DFT results

Formula	Space group	Case	Functional	Remark	Result
aqueous half-reaction [WOCl2(OH)2(H2O)]⁻ + H⁺ + e⁻ → [WCl2(OH)3(H2O)]⁻	-	-	PBE0-D3(BJ)/SMD//B3LYP-D4 with 12 explicit outer waters	the method's mean absolute error on like measurements is 0.19 V	standard reduction potential E° versus the standard hydrogen electrode -0.49 V
zinc-blende GaAs	F-43m	Ta on Ga's site, charge 0, spin 1, about Td symmetry, nucleus: Ga with 4 As at 2.45 Å, 8.03 Å from the atom with the most spin, mean of 12 alike	DD-PBE0 on HSE06 geometries	the isotropic part lacks core polarization	A_iso(⁶⁹Ga) 3.75 MHz; ⁶⁹Ga anisotropic hyperfine parameter b (A∥ = a + 2b) 0.15 MHz
In–O bond cleavage in InF2(H2O)-OIn(OH)2(H2O) (a cluster model of In2O3) by H3PO4 in aqueous solution	-	1 M etchant, 3 more waters treated explicitly, bond from the metal to the incoming group forms first	r2SCAN-D4/SMD//B3LYP-D4	this method missed its lab check; includes the metal's uptake of water; the metal may hold too few waters; forms with a further bridge, which can be much lower, were left out	relative Gibbs energy of the pre-reactive complex (25 °C, separated reactants as zero) -120.0 kJ mol⁻¹; Gibbs free energy of the first transition state (In-O bond formation) relative to the separated reactants at 25 °C -105.4 kJ mol⁻¹; ΔG of the intermediate vs. separated reactants (bond intact, new ligand other than H2O on the metal, 25 °C) -136.4 kJ mol⁻¹; ΔG‡ of the second TS (In–O scission with H transfer, 25 °C) measured from the separated reactants -112.1 kJ mol⁻¹; free energy of the product complex with respect to the isolated reactants at 25 °C -113.2 kJ mol⁻¹
adsorbate-free Ru (0001) facet	-	Zr atom (bonded to H, 3 N and C, and to 2 Ru of the surface) of intact adsorbed ZrCp(NMe2)3, adsorbed at a surface density of 0.99 × 10¹⁴ per cm²	r2SCAN+rVV10	partly dissociated, with a bond stretched by over 18%	Δz above the uppermost heavy atom of the adsorbate-free surface 2.5 Å